First-principles data

## K2Si4O9 [P63/m]
r²SCAN results
r2SCAN-calculated ε_inf: 2.61

## CuGe7O24TaZn7 [P1]
r²SCAN results
r2SCAN-calculated ε_inf: 4.74